Simulation summary

| Compound | Symmetry | Case | Method | ρ_calc [g cm⁻³] | Mean nearest-neighbor separation [Å] | Minimum first-shell coordination distance d_min of Fe [Å] | Maximum first-shell bond length around iron [Å] | Perpendicular strain ε_⊥ along the (001) normal [%] |
|---|---|---|---|---|---|---|---|---|
| cubic FeNbF6 | #225 | (001) biaxial strain, ε = -1% | PBEsol | 3.480 | 1.965 | 1.996 | 2.044 | 0.406 |